Computed values

Crystal  Symmetry  System  Theory  Mean-field Curie temperature from linear-response theory [K]  Weiss constant θ from linear-response J_ij [K]  Linear-response magnon bandwidth W [meV]  Linear-response spin-wave stiffness constant [meV Å²]
Mn5Co8Ge3 (manganese cobalt germanide)  Pm-3m, no. 221  transition: Curie  r2SCAN linear response  1204  1009  634  521